formula & symmetry & case & theory & remark & result \\
\hline
two N atoms substituting for neighbouring Te atoms in the same atomic plane of free-standing monolayer 2H-MoTe$_2$ & - & - & rev-vdW-DF2 & such values missed their lab check & E(+1/0) - E$_{VBM}$ -0.20 eV; E$_{CBM}$ - E(+1/0) 1.31 eV; Fermi-level position of the +1/0 charge-state transition, with the vacuum level as zero -5.28 eV; E(0/-1) - E$_{VBM}$ 0.77 eV; E$_{CBM}$ - E(0/-1) 0.34 eV; Fermi-level position of the 0/-1 charge-state transition, with the vacuum level as zero -4.31 eV \\
lead zirconium titanium oxide (Pb$_2$ZrTiO$_6$) & R3m & palladium at the titanium position & hybrid DFT (HSE06) & less sure for a partly filled d or f shell; the host's gap is unsure & E(-2/-4) - E$_{VBM}$ 2.44 eV; E$_{CBM}$ - E(-2/-4) 1.48 eV \\
an extra Co atom in amorphous TiSi2O6 & - & mean over cells' lowest sites & PBEsol on r²SCAN geometries & not checked against measurements; a learned potential made the glass; charge or spin leaves the guest in some cells & E(+2/+1) - E$_{VBM}$ 1.95 eV \\
an adatom of Ni on free-standing monolayer SnS (puckered) & - & - & hybrid DFT (HSE06) & the defect holds the carrier little better than the perfect sheet does; the same atoms are lower as another defect; an unsure charge correction; a charge is only barely stable; such values missed their lab check & E(+2/+1) - E$_{VBM}$ 0.02 eV; E$_{CBM}$ - E(+2/+1) 2.21 eV; Fermi-level position of the +2/+1 charge-state transition, with the vacuum level as zero -5.19 eV \\
α-AlF$_3$ & - & molybdenum at the aluminum position & r²SCAN with HSE06 band edges & less sure for a partly filled d or f shell; a charge may not be stable; the host's gap may be too narrow & E(-1/-2) - E$_{VBM}$ 10.38 eV; E$_{CBM}$ - E(-1/-2) 0.14 eV \\
interstitial O in amorphous In-Ga-Zn oxide (In:Ga:Zn = 2:1:1) & - & at a site where it rests at charge 0 as a peroxide ion, with O bonded to In at 2.25 Å, In at 2.27 Å, In at 2.28 Å, and O bonded to In at 2.15 Å, In at 2.59 Å & DFT (r2SCAN) & a learned potential made the glass; not checked against measurements, and a related check on crystals missed; one site in one model & E(0/-2) - E$_{VBM}$ 0.24 eV \\
zinc-blende CdTe & F-43m & Ru on Cd's site & hybrid DFT (HSE06) & spin-orbit coupling matters here, and is left out; less sure for a partly filled d or f shell & E(+1/0) - E$_{VBM}$ 0.48 eV; E$_{CBM}$ - E(+1/0) 1.10 eV; E(0/-1) - E$_{VBM}$ 0.99 eV; E$_{CBM}$ - E(0/-1) 0.59 eV \\
3C-SiC & F$\bar{4}$3m & scandium at the silicon position, net spin 0 μB at charge +1 and 1 μB at charge 0 & HISS & the spin is unsure; may be a broken-symmetry spin state; this method missed its lab check & E(+1/0) - E$_{VBM}$ 0.27 eV; E$_{CBM}$ - E(+1/0) 2.49 eV \\
ordered Ga$_{0.25}$Al$_{0.75}$P & P$\bar{4}$3m & potassium at the gallium position, an ordered alloy & r²SCAN with HSE06 band edges & - & E(+1/0) - E$_{VBM}$ 0.60 eV; E$_{CBM}$ - E(+1/0) 1.71 eV \\
rutile TiO$_2$ & - & cobalt at the titanium position, net spin 1 μB at charge 0 and 2 μB at charge -1, in a metastable form at charge -1 & DFT (r2SCAN) & the same atoms are lower as another defect; a lower electronic state was found; depends on the cell's size; this method missed its lab check & E(0/-1) - E$_{VBM}$ 0.68 eV; E$_{CBM}$ - E(0/-1) 1.54 eV \\
Al4Sb3As & P-43m & Ge on Al's site, an ordered alloy & DD-RSH-CAM & spin-orbit coupling matters here, and is left out; a lower state may be missing; a charge may not be stable; this method missed its lab check & E(+1/0) - E$_{VBM}$ 1.25 eV; E$_{CBM}$ - E(+1/0) 0.22 eV; E(0/-1) - E$_{VBM}$ 1.46 eV; E$_{CBM}$ - E(0/-1) 0.01 eV \\
ordered In$_{0.5}$Al$_{0.5}$P & P$\bar{4}$m2 & argon at an interstitial site & G₀W₀@r²SCAN + r²SCAN relaxation energies & the carriers may be the host's own; a lower state may be missing; not converged with the cell's size; not checked against measurements & E(+2/0) - E$_{VBM}$ 0.56 eV \\